Calculated properties

[r2SCAN+rVV10] pristine TiN(100), reaction MoOF4 → MoOF3* + F* at a full inhibitor layer of acetylacetone (enol) (bound by Hacac → C5H7O2* + ½ H2; 3.4 per nm²), lateral cell area: 1.78 nm² (remark: not checked against measurements; its electronic state is in doubt; the adsorbed precursor is ionized, so this holds only at about one per cell): activation energy E_a referenced to the adsorbed state = 1.45 eV
[r²SCAN] am-InGaZnO4, Ga atom (bonded to 4 O; 3.37 Å from the defect) at an O vacancy (charge +2; the missing O was bonded to 1 In and 3 Zn; nearest metals Zn at 2.2 Å, In at 2.2 Å, Zn at 2.4 Å, Zn at 2.5 Å and Zn at 3.3 Å) (remark: such values missed their lab check; a learned potential made the glass): ⁷¹Ga quadrupole coupling C_Q (eQV_zz/h) = -14.4 MHz, asymmetry η_Q of the quadrupole coupling tensor = 0.81